When orthorhombic Ta<sub>3</sub>W<sub>3</sub>Mo<sub>2</sub> in Immm is calculated with r2SCAN, the bare intraband plasma frequency ħω_p is 6.69 eV, the lowest of the three principal unscreened plasma energies is 5.53 eV, the localised surface plasmon Q factor (−ε<sub>1</sub>/ε<sub>2</sub>) for 633 nm light is 0.10, the solar absorptance of an opaque sample is 35 %, the luminous transmittance T<sub>lum</sub> for a 10 nm thin film is 19 % and the hyperbolic bandwidth is 0.00 eV.
We ran r2SCAN+rVV10 on K3YSc2Se6 in C2/m and found that its average Bader charge of K is 0.79 e, its average Bader charge of Y is 1.97 e, its average Bader charge of Sc is 1.83 e and its average Bader charge of Se is -1.33 e.